Within r2SCAN+rVV10, hexagonal Cr2AlC (0001) on fcc Cu (111) is found to have a work of separation of 4.17 J/m², a shortest distance across of 2.37 Å and a contact potential of -0.22 eV.
an a-Hf0.6Sr0.4O1.6 gate dielectric on 4H-SiC was studied in dielectric-dependent PBE0 (remark: a learned potential made the glass), where its calculated insulator gap equals 5.918 eV.
tetragonal Pt2Si (112) on rhombohedral RbIO3 (11-20) was studied in r2SCAN+rVV10, where its shortest distance across equals 1.75 Å and its interface dipole equals 1.42 eV.
hexagonal MoS2 (0001) on trigonal ZrS2 (0001) was studied in r2SCAN+rVV10, where its work of separation equals 0.29 J/m², its shortest distance across equals 3.36 Å and its interface dipole equals -0.06 eV.
Within r2SCAN+rVV10, I-42d ZnSiAs2(101) on P42/mnm GeO2(110) is found to have a work of separation of 0.69 J/m², a shortest distance across of 1.99 Å and an interface dipole of -0.83 eV.
a crystalline Ta3AlC4 gate electrode on a-ZrO2 was studied in DFT-r2SCAN (remark: a learned potential made the glass), where its work function of the parted electrode equals 3.521 eV and its unrelaxed work of separation equals 1.978 J/m².
P-31m Ta2N(10-10) on P21/m HfS3(001) was studied in r2SCAN+rVV10 (remark: this method failed a lab check: work of separation), where its work of separation equals 2.04 J/m².
Within r2SCAN+rVV10, rhombohedral BaTiO3 (11-20) on orthorhombic ScAlO3 (100) is found to have a work of separation of 1.81 J/m², a shortest distance across of 1.80 Å and an interface dipole of -0.17 eV.